intermetallic Co5Pd2 (#12) was studied in MEAM (force field), where its softest optical mode frequency at q = 0 (negative if unstable) equals 109.1 1/cm.